Calculated properties

1. GaN, interstitial platinum atom (Pt_{i}), charge +3, spin 1/2, about C1 symmetry, nucleus: Ga with 4 N at 1.82 to 2.22 Å, 1 Pt at 2.40 Å and 2 Ga at 2.63 to 2.73 Å, 2.4 Å from the atom with the most spin: PBEsol on HSE06 geometries (remark: this charge is never the stable one; the isotropic part lacks core polarization) isotropic ⁶⁹Ga hyperfine coupling a -41.2 MHz, axial ⁶⁹Ga hyperfine coupling b (A∥ = a + 2b) 3.11 MHz
2. β-Ga2O3 in C2/m, monoclinic, substitutional lithium on the gallium site adjacent to substitutional beryllium on the gallium site (LiGa–BeGa), charge -2, spin 1/2, on the Ga site with 4 O at a mean 1.84 Å and the Ga site with 6 O at a mean 2.00 Å, about C1 symmetry, nucleus: Ga with 4 O at 1.82 to 1.86 Å, 3.57 Å from the atom with the most spin: r²SCAN on HSE06 geometries (remark: the isotropic part lacks core polarization; in a test radical the isotropic part was over 25% off the all-electron value) isotropic ⁶⁹Ga hyperfine coupling a -11.9 MHz, axial ⁶⁹Ga hyperfine coupling b (A∥ = a + 2b) 0.45 MHz